First-principles data

tetragonal tungsten silicide (I4/mmm), slip by [100] on (011), 0.96 Å between the planes across the cut, 3% out-of-plane compressive strain, constant-stress enthalpy including the work done against the normal load by PBEsol on r²SCAN geometries (remark: not checked against measurements) → unstable stacking fault energy (relaxed only along the normal) 2706 mJ/m²